First-principles data

## mono-Cl-terminated Si(111), one Cl per top-layer Si, etch step Cl(g) → Cl (on the site's own Si), with the surface's Si-Si and Si-Si (the named bond) parted (the first reaction of Cl• near the Si-Si back bond of (*Si)2SiCl2; once the site has reacted with 1 Cl2), 1.15 nm² cell
transition-state theory on HSE06-D3(BJ)//r2SCAN+rVV10 results
remark: this method missed its lab check on barriers; an adsorbed atom starts beneath the surface; another bond may react more easily; includes the strain of a crowded layer; semilocal DFT tends to lower or remove radicals' barriers; without the halogen atom's spin-orbit coupling
log10 of the rate of passing over the activation barrier in s⁻¹ per available site, gas reactant at 1 Torr, 25 °C: 1.4
log10 of the rate of passing over the activation barrier in s⁻¹ per available site, gas reactant at 1 Torr, 250 °C: 2.5
log10 of the rate of passing over the activation barrier in s⁻¹ per available site, gas reactant at 1 Torr, 600 °C: 3.2

## Zr–O bond cleavage in Zr(OH)2F-OZr(OH)3 (a cluster model of ZrO2) by HF2⁻ in aqueous solution, 3 further explicit waters, etchant at 1 mol/L, a path on which the metal first binds the new group
PBE0-D3(BJ)/SMD//B3LYP-D4 results
remark: this method missed its lab check; the change with temperature is unreliable; the metal has fewer neighbors than in many solids, so may react far more easily than its film; the metal may hold too few waters; ωB97M-V's barriers on metals are below measured ones; forms with a further bridge, which can be much lower, were left out
log₁₀(k_TST/s⁻¹) per bond (80 °C, [etchant] = 1 M): 5.3

## MoF/Mo(321) adsorption system
rev-vdW-DF2 results
net charge of the adsorbed species by Bader analysis: -0.19 e
adsorbate-induced work function change, one adsorbate per 1.11 nm²: 0.47 eV
highest harmonic vibrational frequency of the adsorbate: 606 1/cm

## I2 adsorbed on α-cristobalite SiO2(101) with 4.9 single silanols per nm², coverage 0.61 per nm², intact
HSE06-D3//r2SCAN+rVV10 results
remark: the same calculation in r2SCAN+rVV10 missed its lab check
E_slab+ads − E_slab − E_ads,free: -0.58 eV

## atomic Cl adsorbed on bare tetragonal W2N(001), of the β-Mo2N type, coverage 0.68 per nm²
vdW-DF2 results
remark: the same calculation in r2SCAN+rVV10 missed its lab check; the surface is metastable, as it has a lower form
E_slab+ads − E_slab − E_ads,free: -3.92 eV
adsorption energy E_ads, with ½ E(Cl2) as the adsorbate reference: -2.78 eV

## interstitial F at the Σ5 (310)[001] symmetric tilt grain boundary in L12 Al3Sc, one solute atom per 1.06 nm²
RPBE results
remark: not checked against measurements
Rice-Wang embrittlement energy per solute atom, signed negative for embrittlers and positive for cohesion enhancers, solute at its lowest-energy site on either fracture surface: -1.53 eV

## clean Rh(111) surface, surface Rh atom (bonded to 9 Rh, and to O of the adsorbate; 0.1 Å above the adsorbate-free surface's top heavy atom) beside the adsorbed product of the step W(CO)5* → W(CO)4* + CO* (earlier: W(CO)6 dissociates at its bond to CO), coverage 1.01 per nm²
r2SCAN on r2SCAN+rVV10 geometries results
remark: the product may have lower forms
Bader charge on Rh in the ground state: 0.10 e
Rh Bader charge (core-hole state, incl. hole charge): -0.03 e

## V_O containing one H in a-InGaZnO4, mean over 4 sites with 3 In + 1 Zn around the site
HSE06 results
remark: a learned potential made the glass; not checked against measurements; in r2SCAN it would probably ionise first at some sites
lowest activation energy for one-step transfer of H from metal to oxygen forming OH, charge +1: 1.26 eV
lowest barrier for a single H hop between metal atoms, charge state +1: 2.46 eV

## orthorhombic Cu3Ge, with the a axis shorter than b
r²SCAN results
remark: not checked against measurements
ballistic conductance per unit area across the (001) plane: 0.707 ×10¹⁵ S/m²
ballistic conductance per unit area across the (100) plane: 0.812 ×10¹⁵ S/m²
ballistic conductance per unit area across the (010) plane: 0.811 ×10¹⁵ S/m²
ballistic conductance per unit area across the (110) plane: 0.839 ×10¹⁵ S/m²
ballistic conductance per unit area across the (101) plane: 0.798 ×10¹⁵ S/m²
ballistic conductance per unit area across the (011) plane: 0.749 ×10¹⁵ S/m²

## reaction TiCl4(g) + 2 SiCl4(g) + 6 H2(g) → TiSi2(s) + 12 HCl(g)
RPBE//rev-vdW-DF2 results
remark: this method missed its lab check, putting depositions too far uphill
electronic reaction energy ΔE_r: 8.60 eV
Gibbs free energy change at 200 °C for gaseous reactants and products each at 1 bar: 6.33 eV
Gibbs free energy change at 300 °C for gaseous reactants and products each at 1 bar: 5.85 eV
Gibbs free energy change at 400 °C for gaseous reactants and products each at 1 bar: 5.38 eV

## amorphous HfO2 with 6.7 OH per nm², reaction OH* + FC6H4NH2 → C6H5FN* + H2O, 1.19 nm² cell, gas at 10 Pa
transition-state theory on ωB97M-V//r2SCAN+rVV10 results
remark: r2SCAN+rVV10 missed its lab check on sticking probabilities; a lower path may exist; one patch of a glass that a learned potential made
log10(r_net / s⁻¹) per site at 150 °C, competing reactions neglected: -5.0
log10(r_net / s⁻¹) per site at 250 °C, competing reactions neglected: -1.5
log10(r_net / s⁻¹) per site at 350 °C, competing reactions neglected: -0.7
log10(r_net / s⁻¹) per site at 450 °C, competing reactions neglected: -0.2

## Al(Me-AMD)(CH3) adsorbed on Al/Ir-terminated IrAl(110), Me-amd: N,N'-dimethylacetamidinate
rev-vdW-DF2 results
length of the C–C bond in the adsorbed state: 1.49 Å